Computed values

ordered InP0.5Sb0.5 (No. 156) by GGA-PBEsol -> density of states within about 0.2 eV of the Fermi level 0.057 states/eV per atom
VWSi4(010) slab (No. 65), film thickness 11.7 Å by LDA (VWN) -> density of states within about 0.2 eV of the Fermi level 0.600 states/eV per atom
TaCu (No. 187) by GGA-PBE -> density of states within about 0.2 eV of the Fermi level 0.636 states/eV per atom, mean Fermi velocity 4.649 10⁵ m/s
NbMo (Cmmm), (100) surface, 4.8 Å film by GGA-PBE -> density of states within about 0.2 eV of the Fermi level 1.493 states/eV per atom
TaGe2 (tantalum digermanide), slab model of the (0001) surface, around 9 angstroms thick, outermost tantalum swapped out for vanadium by GGA-PBEsol (remark: doubtful: the average over energy may be far from the value at the Fermi level itself, and can even change the other way) -> density of states within about 0.2 eV of the Fermi level 0.684 states/eV per atom
ReTe2 (rhenium ditelluride) (No. 205), (110) slab, film thickness 9.2 Å by optB86b-vdW -> density of states within about 0.2 eV of the Fermi level 0.713 states/eV per atom
C40 vanadium disilicide(0001) slab (No. 181), film thickness 12.6 Å by WC -> density of states within about 0.2 eV of the Fermi level 0.634 states/eV per atom, spin polarisation near the Fermi level -5.45 %, largest spin moment on one atom 0.865 μB
B2 AlNi(110) slab, film thickness 22.5 Å by GGA-PBE -> density of states within about 0.2 eV of the Fermi level 0.455 states/eV per atom
SrScSi4(100) slab (No. 119), film thickness 8.4 Å by r2SCAN+rVV10 (remark: doubtful) -> density of states within about 0.2 eV of the Fermi level 0.363 states/eV per atom
tetragonal molybdenum(IV) oxide(001) slab, film thickness 6.4 Å by GGA-PBE -> density of states within about 0.2 eV of the Fermi level 0.315 states/eV per atom
rock-salt columbium carbide by GGA-PBEsol -> density of states within about 0.2 eV of the Fermi level 0.362 states/eV per atom, mean Fermi velocity 8.192 10⁵ m/s
PtAl2 (platinum dialuminide) (No. 140), (100) slab, film thickness 9.1 Å by GGA-PBEsol (remark: doubtful) -> density of states within about 0.2 eV of the Fermi level 0.442 states/eV per atom